First-principles data

Within r2SCAN-D4/SMD//B3LYP-D4, HF-mediated Si–Ge bond scission in the SiGe model cluster SiH(GeH3)(OH)-GeH3 in water (associative pathway, 3 additional explicit waters, etchant concentration 1 mol/L) (remark: this method missed its lab check; in ωB97M-V/SMD it lies below a neighboring minimum, so is no barrier from that side) is found to have a TS3 Gibbs energy vs. free reactants (2 H transfers, 25 °C) of 38.7 kJ/mol.

Within ωB97M-V/SMD//B3LYP-D4, the aqueous cleavage of the Si-N bond of Si(NH2)2-NH in the ring Si(NH2)2NH(SiH2NH) (a cluster model of silicon nitride) by F⁻ (associative pathway, 3 additional explicit waters, etchant concentration 1 mol/L) (remark: this method missed its lab check; in ωB97M-V/SMD it lies below a neighboring minimum, so is no barrier from that side) is found to have a ΔG‡ for Si-N cleavage with H transfer via TS3 measured from the separated reactants at 25 °C of 19.5 kJ/mol.